First-principles data

HSE06 run on baddeleyite-type hafnia, W_Hf–Sn_Hf, charge -2, spin 1, about C1 symmetry, nucleus: Hf with 7 O at 2.04 to 2.24 Å, 3.39 Å from the atom with the most spin (remark: hardly checked against measurements for such a metal; the isotropic part lacks core polarization) finished: principal ¹⁷⁷Hf hyperfine value (smallest in size) = 8.52 MHz, principal ¹⁷⁷Hf hyperfine value (middle in size) = 8.98 MHz, principal ¹⁷⁷Hf hyperfine value (largest in size) = 9.53 MHz